Simulation summary

DFT-r2SCAN gives a (101̄) slab of monoclinic ordered Ba₀.₂₅Sr₀.₇₅Ag (Pm) a surface energy of 0.53 J/m².
DFT-r2SCAN gives a (0001) slab of trigonal V₃AuC₂ (P3̄m1) a surface energy of 0.80 J/m².